DFT results

Compound, Symmetry, System, Method, Remark, Net spin moment of the cell [μB], Largest spin moment on one atom [μB]
Al3AsP2, "Cm, No. 8", "S at the P position (site 2 of 4), 12.5% S doping", PBEsol+D3(BJ), doubtful, 0.113, 0.004